Computed values

| Formula | Symmetry | System | Method | Remark | Substitution energy [eV] |
|---|---|---|---|---|---|
| TaPd2 | Immm | Cu substituting for Pd, 1 in 18 | PET-OMat-S (machine-learned potential) | - | 0.82 |
| LaMnGe | P4/nmm | gallium at the germanium position, 1 in 8 | PET-OMat-S (machine-learned potential) | doubtful: it relaxed to a cell whose proportions differ from the given one's by over 8% | 0.68 |
| Ti4VAl2C3 | R3m | nitrogen at the carbon position (site 2 of 3), 1 in 12 | PET-OMat-S (machine-learned potential) | - | -2.00 |
| BeHg3S4 | P1 | Al substituting for Hg (site 3 of 3), 1 in 12 | HSE06 | doubtful: it includes the strain energy of another functional's geometry | -1.76 |
| CaNiAgGe | P4/nmm | gallium at the germanium position, 1 in 8 | HSE06 | - | 0.21 |
| Hf2TaRu | P4/mmm | scandium at the hafnium position, 1 in 16 | r²SCAN | - | 0.26 |
| KLaTi2O6 | P4/mmm | Cl substituting for O (site 3 of 3), 1 in 24 | WC | doubtful: it includes the strain energy of another functional's geometry | 3.15 |
| Ir2RhGa4 | I4/mmm | silver at the rhodium position, 1 in 4 | PET-OMat-S (machine-learned potential) | - | 1.75 |
| CsTlI4 | P21/c | chlorine at the iodine position (3-fold site), 1 in 16 | r²SCAN | - | -0.49 |
| AgNCO | P21/m | Ni substituting for Ag, 1 in 8 | rev-vdW-DF2 | - | 0.53 |
| La2Zn4SnGe3 | C222 | indium at the germanium position (4-fold site), 1 in 9 | r²SCAN | doubtful: it includes the strain energy of another functional's geometry | -0.16 |
| β-tungsten monoboride | - | gallium at the boron position, 1 in 14 | SOGGA | - | 3.28 |